Task: estimate the HSE06-D3(BJ)//r2SCAN+rVV10 result for the reaction Fe* + 2 Cl* + NH3(g) → Fe vacancy + FeCl2(NH3)(g) at a top Fe atom (originally bonded to 5 Cl) on FeCl2 (10-14) (1.50 nm^2 surface supercell) (remark: not checked against measurements; includes a rearrangement of the surface; the vacancy's form may be peculiar to r2SCAN+rVV10).
Answer: overall reaction energy per atom removed 2.34 eV

Q: What does r2SCAN ΔSCF give for an In atom (with a share of the trapped electrons; neighbours O at 2.12, 2.19, 2.26, 2.45 and 2.65 Å; nearest metal Ga at 2.79 Å; 1.64 Å from the defect) at an O vacancy (charge 0; the missing O was bonded to 2 In and 1 Ga; nearest metals In at 1.6 Å, Ga at 1.7 Å, In at 2.6 Å, In at 3.3 Å and In at 3.6 Å) in a-In-Ga-O (cation ratio In:Ga = 2:1) (remark: not checked against measurements; a learned potential made the glass)?
A: The core-level In 3d binding-energy shift (relative to its element's mean in the defect-free film) is -0.03 eV.

Task: estimate the ωB97M-V//r2SCAN+rVV10 result for the reaction S-H* + Si2Cl6 → S-Si(SiCl3)Cl2* + HCl (first ligand exchange; SiCl3 = trichlorosilyl) on zinc-blende ZnS(110) at full H2S coverage (one per top Zn), one third dissociatively adsorbed as SH and H (periodic surface cell, 1.22 nm²) (remark: not checked against measurements; the reference surface relaxed to a lower form).
Answer: adsorption energy before reaction (negative if bound) -0.60 eV, reaction energy (from the separated reactants to the separated products) -0.28 eV, reaction energy (from the separated reactants to the separated products, at the best site found) -0.42 eV, reaction energy (from the separated reactants to the adsorbed products, before desorption) -0.59 eV and desorption energy of the gaseous product 0.31 eV

Task: estimate the rev-vdW-DF2//r2SCAN+rVV10 result for the reaction H2O(g) → OH* + H* (dissociative adsorption) at two top atoms that face each other across a trough (bare Si and bare Si) on otherwise H-passivated Si(110) surface (periodic surface cell, 1.25 nm²) (remark: not checked against measurements).
Answer: adsorption energy before reaction (negative if bound) -0.20 eV and reaction energy (from the separated reactants to the product) -2.80 eV